r²SCAN run on Hg2MoO3(SeO3) [No. 57] finished: calculated density = 7.07 g/cm3, energy relative to the most stable decomposition products = -4 meV atom⁻¹, atomisation energy per atom = 3.82 eV atom⁻¹
r2SCAN+U run on Cs2V5O13 [No. 107] finished: calculated density = 3.38 g/cm3, energy relative to the most stable decomposition products = -2 meV atom⁻¹ [observed: density = 3.39 g/cm³ (tetragonal)]
r²SCAN run on Th2NiRu [No. 11] finished: calculated density = 11.73 g/cm3, energy relative to the most stable decomposition products = -35 meV atom⁻¹, atomisation energy per atom = 6.19 eV atom⁻¹, Fermi-level density of states = 0.63 per eV per atom
r²SCAN run on Ba12TiRu3O28 [No. 1] finished: calculated density = 5.81 g/cm3, energy relative to the most stable decomposition products = 186 meV atom⁻¹, atomisation energy per atom = 5.00 eV atom⁻¹
r²SCAN run on PtAu2 [No. 139] finished: calculated density = 19.52 g/cm3, energy relative to the most stable decomposition products = 34 meV atom⁻¹, atomisation energy per atom = 4.11 eV atom⁻¹, Fermi-level density of states = 0.40 per eV per atom
r2SCAN+U run on Ca4Fe9O17 [No. 1] finished: calculated density = 4.36 g/cm3, energy relative to the most stable decomposition products = 13 meV atom⁻¹
r²SCAN run on HfSnO4 [No. 31], spin-unpolarized finished: calculated density = 8.10 g/cm3, atomisation energy per atom = 6.31 eV atom⁻¹
r²SCAN run on RuTeSe [No. 198] finished: calculated density = 8.51 g/cm3, energy relative to the most stable decomposition products = 16 meV atom⁻¹, atomisation energy per atom = 4.14 eV atom⁻¹
r²SCAN run on ordered CaHg0.5Zn0.5S2 [No. 121] finished: calculated density = 3.71 g/cm3, energy relative to the most stable decomposition products = 216 meV atom⁻¹, atomisation energy per atom = 3.56 eV atom⁻¹
PBEsol run on Heusler Mn2VGe [Fm-3m] finished: calculated density = 8.42 g/cm3, energy relative to the most stable decomposition products = -55 meV atom⁻¹, Fermi-level density of states = 0.61 per eV per atom
revTPSS run on PdGe64 [No. 166] finished: calculated density = 5.31 g/cm3, Fermi-level density of states = 0.02 per eV per atom
r²SCAN run on rock-salt HfN [No. 225] finished: calculated density = 13.80 g/cm3, atomisation energy per atom = 7.45 eV atom⁻¹, Fermi-level density of states = 0.298 per eV per atom [observed: density = 14 g/cm³, cohesive energy = 8.03 eV per atom (NaCl type)]
r²SCAN run on InTaO3 [No. 12] finished: calculated density = 6.72 g/cm3, energy relative to the most stable decomposition products = 79 meV atom⁻¹, atomisation energy per atom = 6.19 eV atom⁻¹
r²SCAN run on CoNiAs [No. 38] finished: calculated density = 8.73 g/cm3, energy relative to the most stable decomposition products = 112 meV atom⁻¹, atomisation energy per atom = 4.19 eV atom⁻¹, Fermi-level density of states = 0.34 per eV per atom
r²SCAN run on NiPdSi2 [No. 31] finished: calculated density = 6.85 g/cm3, energy relative to the most stable decomposition products = 68 meV atom⁻¹, atomisation energy per atom = 4.96 eV atom⁻¹, Fermi-level density of states = 0.26 per eV per atom
r²SCAN run on Mo3Al8 [No. 12] finished: calculated density = 5.10 g/cm3, energy relative to the most stable decomposition products = -22 meV atom⁻¹, atomisation energy per atom = 4.52 eV atom⁻¹, Fermi-level density of states = 0.04 per eV per atom [observed: density = 5.049 g/cm³ (monoclinic, phase stable above 1403 K, X-ray)]
r2SCAN+rVV10 run on Tl16Hg7MoTe16 [No. 8] finished: calculated density = 8.46 g/cm3, energy relative to the most stable decomposition products = 98 meV atom⁻¹, atomisation energy per atom = 2.41 eV atom⁻¹
r2SCAN+rVV10 run on Y3MgIn2 [No. 65] finished: calculated density = 5.47 g/cm3, energy relative to the most stable decomposition products = 23 meV atom⁻¹, atomisation energy per atom = 3.86 eV atom⁻¹, Fermi-level density of states = 0.59 per eV per atom
r²SCAN run on double perovskite Ba2CoMoO6 finished: calculated density = 6.62 g/cm3, energy relative to the most stable decomposition products = -16 meV atom⁻¹, atomisation energy per atom = 5.66 eV atom⁻¹
r²SCAN run on GaAlO3 [R32] finished: calculated density = 5.30 g/cm3, energy relative to the most stable decomposition products = 20 meV atom⁻¹, atomisation energy per atom = 5.67 eV atom⁻¹
r²SCAN run on Fe2Ir [No. 123] finished: calculated density = 12.95 g/cm3, energy relative to the most stable decomposition products = 33 meV atom⁻¹, atomisation energy per atom = 5.63 eV atom⁻¹, Fermi-level density of states = 0.40 per eV per atom
r²SCAN run on rutile HfO2 finished: calculated density = 9.27 g/cm3, energy relative to the most stable decomposition products = 41 meV atom⁻¹, atomisation energy per atom = 7.78 eV atom⁻¹ [observed: HfO2 (phase not stated): density = 10.108 g/cm³ (X-ray diffraction), cohesive energy = 7.815 eV per atom (heats of formation)]
r²SCAN run on Ni2Pb [No. 194] finished: calculated density = 12.24 g/cm3, energy relative to the most stable decomposition products = 275 meV atom⁻¹, atomisation energy per atom = 3.75 eV atom⁻¹, Fermi-level density of states = 0.67 per eV per atom
r2SCAN+rVV10 run on Hg7Cd4MoTe8S4 [No. 1] finished: calculated density = 6.92 g/cm3, energy relative to the most stable decomposition products = 193 meV atom⁻¹, atomisation energy per atom = 2.26 eV atom⁻¹, Fermi-level density of states = 0.06 per eV per atom